We ran GW (G₀W₀@r²SCAN) on monoclinic ordered AuTe0.5S0.5 (No. 8) (start: r²SCAN) and found that its calculated energy band gap is 0.5 eV.